{"compound": "rhombohedral Bi2SSeTe", "space_group": "R3m, rhombohedral", "system": "2D form, 3 layers thick", "method": "PBE+D3(BJ)", "remark": "doubtful", "electron affinity (EA) [eV]": 4.41}
{"compound": "rhombohedral Mg2AsCl", "space_group": "R3m, rhombohedral", "system": "(11-20) surface plane, 8.7-Å-thick slab", "method": "PBEsol", "electron affinity (EA) [eV]": 4.42}
{"compound": "orthorhombic Mg2ZnO3", "space_group": "Immm, orthorhombic", "system": "(001) surface plane, 18.1-Å-thick slab", "method": "HSE06@PBE", "electron affinity (EA) [eV]": 2.69}
{"compound": "WSSe", "space_group": "P-3m1", "system": "sheet, 4 layers", "method": "PBE0@PBE", "electron affinity (EA) [eV]": 2.97}
{"compound": "tetragonal In2WO6", "space_group": "P42/mnm, tetragonal", "system": "(001) surface plane, 19.3-Å-thick slab", "method": "r2SCAN", "electron affinity (EA) [eV]": 3.08}
{"compound": "hexagonal WSeTe", "space_group": "P63mc, hexagonal", "system": "2D form, 1 monolayer", "method": "PBE", "remark": "doubtful", "electron affinity (EA) [eV]": 3.85}
{"compound": "open-framework Si (Si24)", "system": "(001) surface plane, 19.0 Å film with H-terminated surfaces", "method": "HSE06", "electron affinity (EA) [eV]": 3.60}
{"compound": "rhombohedral NaTaN2", "space_group": "R-3m, rhombohedral", "system": "(11-20) surface plane, 9.3-Å-thick slab", "method": "r2SCAN", "electron affinity (EA) [eV]": 2.09}
{"compound": "CdSe", "system": "film, in (110) orientation,, approximately 9 Å thick, with Te on the outermost Se sites", "method": "r2SCAN", "electron affinity (EA) [eV]": 3.89}
{"compound": "ordered Sb2Se2.5S0.5", "system": "2D form", "method": "HSE06@PBE", "electron affinity (EA) [eV]": 4.14}
{"compound": "WS2", "system": "2D form, biaxially strained in-plane by +1.2%", "method": "PBE", "electron affinity (EA) [eV]": 3.89}
{"compound": "Sb2OTe2", "space_group": "C2/m", "system": "sheet, 1 layer", "method": "PBE+D3(BJ)", "electron affinity (EA) [eV]": 3.75}
{"compound": "Cs2PtI6", "space_group": "Fm-3m", "system": "(111) surface, 13.0 Å film", "method": "PBE", "electron affinity (EA) [eV]": 4.59}
{"compound": "rhombohedral ordered Sn0.25Ge0.75", "space_group": "R3m, rhombohedral", "system": "(11-20) surface plane, 6.3 Å film with H-terminated surfaces", "method": "r2SCAN+rVV10", "electron affinity (EA) [eV]": 3.44}
{"compound": "Si2N2O", "space_group": "Cmc21", "system": "(110) surface, 14.0 Å film", "method": "LDA", "electron affinity (EA) [eV]": 3.26}
{"compound": "orthorhombic KNa2Cl3", "space_group": "Immm, orthorhombic", "system": "(010) surface plane, 14.8-Å-thick slab", "method": "HSE06", "electron affinity (EA) [eV]": 1.18}
{"compound": "GeTe", "system": "film, in (11-20) orientation,, with a thickness of about 13 Å", "method": "HSE06", "electron affinity (EA) [eV]": 4.03}
{"compound": "2H-AlP", "system": "(10-10) surface plane, 16.7-Å-thick slab", "method": "r2SCAN", "electron affinity (EA) [eV]": 3.75}
{"compound": "MgO", "space_group": "Fm-3m", "system": "(110) surface, 4.5 Å film", "experiment": "MgO (Fm-3m): electron affinity 1 eV", "method": "PBEsol", "electron affinity (EA) [eV]": 3.33}
{"compound": "CrSBr", "system": "2D form", "method": "PBEsol", "electron affinity (EA) [eV]": 5.47}
{"compound": "orthorhombic Sn3ZnO4", "space_group": "Pmm2, orthorhombic", "system": "2D form, 3 layers thick", "method": "PBE+D3(BJ)", "remark": "doubtful", "electron affinity (EA) [eV]": 2.86}
{"compound": "GaS", "system": "2D form", "method": "PBE+D3(BJ)", "electron affinity (EA) [eV]": 3.73}
{"compound": "tetragonal ordered Ge0.5Si0.5O2", "space_group": "I41md, tetragonal", "system": "(110) surface plane, 8.6-Å-thick slab", "method": "LDA", "electron affinity (EA) [eV]": 5.81}
{"compound": "Sn4Se5S3", "space_group": "Cm", "system": "sheet, 1 layer", "method": "PBE+D3(BJ)", "remark": "doubtful", "electron affinity (EA) [eV]": 5.26}
{"compound": "monoclinic BaGa2As2", "space_group": "P21/c, monoclinic", "system": "(010) surface plane, 20.2-Å-thick slab", "method": "PBE0@PBE", "electron affinity (EA) [eV]": 3.08}
{"compound": "Zn2SiO4", "space_group": "Pbam", "system": "(010) surface, 14.0 Å film", "method": "PBEsol", "electron affinity (EA) [eV]": 3.68}
{"compound": "monoclinic WMoSeTe3", "space_group": "C2/m, monoclinic", "system": "2D form, 1 monolayer", "method": "PW91", "remark": "doubtful", "electron affinity (EA) [eV]": 3.72}
{"compound": "trigonal B2NP", "space_group": "P3m1, trigonal", "system": "(11-20) surface plane, 7.2-Å-thick slab", "method": "optB88-vdW", "electron affinity (EA) [eV]": 3.99}
{"compound": "monoclinic ordered Hf0.5Zr0.5Se2", "space_group": "P2/c, monoclinic", "system": "2D form, 1 monolayer", "method": "rev-vdW-DF2", "electron affinity (EA) [eV]": 5.25}
{"compound": "SnSi3", "space_group": "C2/m", "system": "(110) surface, 11.6 Å film, hydrogen-capped", "method": "PBE0@PBE", "electron affinity (EA) [eV]": 3.09}
{"compound": "orthorhombic TiGeO4", "space_group": "Cmmm, orthorhombic", "system": "(010) surface plane, 6.5-Å-thick slab", "method": "vdW-DF2", "electron affinity (EA) [eV]": 6.37}
{"compound": "InSb3Se4Te2", "system": "2D form", "method": "SCAN", "remark": "doubtful", "electron affinity (EA) [eV]": 4.82}